Simulation summary

When the N self-interstitial (Nᵢ) in GaN (charge +2, C1 but nearly Cs symmetry, local vibrational mode: the 3rd highest of 3, an asymmetric Ga-N-Ga stretch, in a phonon gap) is calculated with r²SCAN (remark: its lab check passed, but had no case like this), the harmonic wavenumber ν̃ is 382 cm⁻¹ and the harmonic vibrational frequency with the defect's ¹⁴N replaced by ¹⁵N is 373 cm⁻¹.